DFT results

crystal, system, functional, remark, result
reaction of Sn(CH3)3(NH2) with NH3 to form Sn(CH3)2(NH2)2 and CH4 in the gas phase, -, r²SCAN-D4//ωB97X-D3(BJ), the same calculation in ωB97M-V missed its lab check on activation energies, enthalpic barrier at 298 K from infinitely separated reactants along the singlet reaction path 141.6 kJ mol⁻¹
interstitial oxygen near the interface between amorphous HfO2 and the underlying amorphous InGaZn4O7, "z = 1.0 Å into a-InGaZn4O7 (z = 0 at interface 2), nearest bonded atoms 2 O at q = +2, 2 Hf and 1 Zn at q = -2", HSE06 hybrid DFT, one site in one model; one charge is only metastable; the glass itself may hold the carrier; the defect moves or rebonds away from this site; not converged with the cell's size; its depth differs with its charge; this method missed its lab check; includes rebonding, ΔQ (0/-1) 27.2 amu^½ Å
clean Ag(111), "ordered monolayer of the carboxylic acid C12H22O2 (R-COOH → RCOO* + ½ H2, R = undec-10-enyl), 5.56 molecules/nm², 2 per cell", optB88-vdW on rev-vdW-DF2 geometries, not checked against measurements; noisy by about 0.05 eV, work function of the surface without the monolayer 4.79 eV
oxygen vacancy near the a-Al2O3/a-SiO2 interface, "6.1 Å into the amorphous SiO2 from interface 1, total charge 0, reaction: among the atoms of Si-Si + HF, a step that breaks F-H and forms Si-H and Si-F", HISS, one path at one site in one model; a more direct path may be much lower; may include a change elsewhere in the stack; not checked against measurements, "back-reaction barrier, E_b,rev 4.51 eV"